Computed values

[EAM (force field)] PtTa₅ in C2/m, No. 12, (100) in-plane biaxial strain of +1.5%, no out-of-plane cell relaxation (remark: without LO-TO splitting): highest optical phonon frequency at Γ = 154 cm^-1
[PBEsol] CdAg2ZrS4 in I-4: lowest zone-center optical phonon frequency (negative if imaginary) = 28.27 cm^-1
[PBEsol] Pt₃Mn₆WMo₂ in C2/m, No. 12: mean bond length at the Mo site for 12-fold coordination = 2.632 Å, mean bond length at the W site for 12-fold coordination = 2.635 Å
[HSE06] AlKSbH in R3m, No. 160, biaxial ε_∥ = -2%, (0001) plane: calculated minimum direct band gap = 2.851 eV
[r2SCAN] TlKI₂ in R3m, No. 160, uniaxial strain ∥ [112̄0]: +1.5%: lowest zone-center optical phonon frequency (negative if imaginary) = 39.20 cm^-1, mean high-frequency relative permittivity = 3.654, directionally averaged long-wavelength refractive index = 1.912
[PET-MAD-S 1.6 (machine-learned potential)] RuW₂Ta₃ in P3m1, No. 156 (remark: without LO-TO splitting): highest optical phonon frequency at Γ = 181 cm^-1
[HSE06] Zn₂CuY₃ in P4/mmm, No. 123: electronic density of states near the Fermi level (within about 0.2 eV) = 0.658 states/eV per atom, G_VRH = 34.02 GPa, Hill Young's modulus E_H = 86.52 GPa, C11 = 96.66 GPa, C12 = 47.39 GPa, C13 = 45.00 GPa
[LAK] Ga₃InP₂Sb₂ in P4̄m2, No. 115: volume = 27 Å3/atom
[HSE06] Zn₂Rh₂CaB in P4/mmm, No. 123 (remark: without LO-TO splitting): highest optical phonon frequency at Γ = 555 cm^-1
[HSE06] TiS in P63/mmc, -3.6% uniaxial strain along [1-100], other dimensions held: calculated band gap = 0.0 eV
[PBEsol] K₂HSI in P2₁/m, No. 11: formation enthalpy = -1.1 eV per atom
[r2SCAN] Zn₂CdCu₃O₆ in P3m1, No. 156: lowest zone-center optical phonon frequency (negative if imaginary) = -28.69 cm^-1
[HSE06] OsNaO₃ in R3̄c, No. 167: net magnetization = 0.0 μB/atom
[SG4] Al₆PdCa in P4/mmm, No. 123, biaxial ε_∥ = -0.8%, (001) plane (remark: without LO-TO splitting): highest optical phonon frequency at Γ = 404 cm^-1
[HSE06] VNi in Pm3̄m, No. 221 (remark: without LO-TO splitting): highest optical phonon frequency at Γ = 286 cm^-1
[PBEsol] Rb₃Cl₂Br in P3̄m1, No. 164: C33 = 22.10 GPa, C44 = 12.51 GPa, polycrystalline Poisson's ratio ν (Hill average) = 0.286, polycrystalline P-wave velocity = 2.929 km s⁻¹, polycrystalline shear wave velocity = 1.604 km s⁻¹, elastic Debye temperature θ_D = 160.4 K
[LDA] Na₂ZnMgF₆ in Fm3̄m, No. 225: calculated minimum direct band gap = 4.575 eV
[HSE06] W5Fe in P4/mmm: calculated band gap = 0.0 eV
[HSE06] Al₃CuSb₂Te₂ in P4̄m2, No. 115: calculated band gap = 1.6 eV
[PET-OMAD-S (machine-learned potential)] YSc₂N₃ in Immm, No. 71: G_VRH = 140.9 GPa, Hill Young's modulus E_H = 338.2 GPa, polycrystalline Poisson's ratio ν (Hill average) = 0.200, polycrystalline P-wave velocity = 8.666 km s⁻¹, polycrystalline shear wave velocity = 5.307 km s⁻¹, elastic Debye temperature θ_D = 757.5 K
[HSE06] Nb2Ni2SiGe in Imma: calculated band gap = 0.0 eV
[MN15-L] SnSrSe₂ in Cm, No. 8: hole conductivity effective mass (directional harmonic mean) = 0.154 m_e
[PBEsol] B₂NP in R3m, No. 160, biaxial ε_∥ = +3%, (101̄0) plane: volume = 9 Å3/atom
[PBEsol] SnAuZr₄C₂ in P6̄m2, No. 187 (remark: doubtful: the average over energy may be far from the value at the Fermi level itself, and can even change the other way): electronic density of states near the Fermi level (within about 0.2 eV) = 0.597 states/eV per atom
[HSE06] Al₂Si₂O₇ in C2/m, No. 12, at the lattice parameters of Sc₂Si₂O₇: mean nearest-neighbour distance = 1.725 Å, mean bond length between the Al site and its 6 nearest neighbours = 2.085 Å
[r2SCAN] Lu2ZrInO in P4/mmm, on the lattice of Y2ZrInO: electronic density of states near the Fermi level (within about 0.2 eV) = 0.691 states/eV per atom, orientationally averaged unscreened plasma frequency = 3.420 eV, Drude ħω_p (ab-plane component) = 3.465 eV, intraband plasma frequency ω_p (E ∥ c) = 3.329 eV, ρ × λ (directional average) = 18.55 10⁻¹⁶ Ω m², (ρλ)_ab = 18.41 10⁻¹⁶ Ω m²
[PBEsol] CuCrO₂ (cuprous chromite) in Cmcm, No. 63: net magnetization = 0.0 μB/atom
[r2SCAN] Mg₂Sr₄Sb₃As in Cm, No. 8: mean bond length at the Sb site for 2-fold coordination = 2.931 Å, mean bond length at the As site for 2-fold coordination = 2.707 Å
[PBEsol] AgFeSr₂O₆ in R3̄, No. 148 (remark: without LO-TO splitting): highest optical phonon frequency at Γ = 602 cm^-1
[PBEsol] Nb₂Hf₂N₃ in I4/mmm, No. 139: K_0 = 264 GPa
[r2SCAN] Be4SO3 in Amm2, -1% biaxial strain in the (001) plane: volume = 9 Å3/atom
[r2SCAN] Sc₂AsSe in R3̄m, No. 166: electronic density of states near the Fermi level (within about 0.2 eV) = 0.415 states/eV per atom, average electron speed at the Fermi level = 5.638 10⁵ m/s, orientationally averaged unscreened plasma frequency = 4.570 eV, Drude ħω_p (ab-plane component) = 4.785 eV, intraband plasma frequency ω_p (E ∥ c) = 4.105 eV, ρ × λ (directional average) = 15.13 10⁻¹⁶ Ω m²